Compound, Case, Theory, Normal stress (at 18% strain) [GPa], Normal stress (at 19.5% strain) [GPa]
Zn substituting for Cu at the Σ5 (210)[001] symmetric tilt grain boundary in fcc Cu, "one Zn atom per 0.14 nm² of boundary, pulled along its normal at 0 K with the lateral lattice held, 30-site bicrystal 3.6 Å across at its narrowest with boundaries 12 Å apart, strain counted from the clean bicrystal's length, tension positive", r²SCAN, 18.2, 18.4